Calculated properties

Within r2SCAN, an O atom (bonded to 1 In, 1 Ga and 2 Zn; 2.81 Å from the defect) at an O vacancy holding one H (charge -1; as H on metal; the missing O was bonded to 2 In and 1 Zn; nearest metals In at 1.8 Å, In at 1.9 Å, Zn at 2.2 Å, Ga at 3.3 Å and Zn at 3.5 Å) in amorphous phase of InGaZnO4 (3 K/ps quench) (remark: not checked against measurements; a learned potential made the glass; it may ionize in a larger cell; metals trap two of the electrons, and in HSE06 such forms are almost never as stable as charge +1; without the cell's charged background, about 0.2 eV higher per unit of positive charge; with the core hole its sign may differ) is found to have an initial-state O 1s core-level binding energy shift relative to the O average in the defect-free film of 0.32 eV and an initial-state oxygen 1s core-electron binding energy minus that of the same atom without the defect of -0.06 eV.

An O atom (bonded to 1 In and 4 Zn; 3.24 Å from the defect) at interstitial H (charge +1; as a hydroxyl; nearest metals Zn at 2.3 Å, Zn at 2.4 Å, In at 2.5 Å, In at 2.7 Å and Zn at 2.9 Å) in amorphous oxide of In and Zn in the atomic ratio 1:5 was studied in r2SCAN (remark: not checked against measurements; a learned potential made the glass; without the cell's charged background, about 0.2 eV higher per unit of positive charge; with the core hole its sign may differ), where its initial-state O 1s core-level binding energy shift relative to the O average in the defect-free film equals 0.10 eV and its initial-state oxygen 1s core-electron binding energy minus that of the same atom without the defect equals 0.09 eV.